PET-MAD-S 1.6 (machine-learned potential) gives the Au-Pd-In-Bi compound Au₄Pd₂InBi [No. 123] an excess enthalpy over a mechanical mixture of P4/mmm Au₂PdIn and P4/mmm Au₂PdBi of 13.06 meV per atom.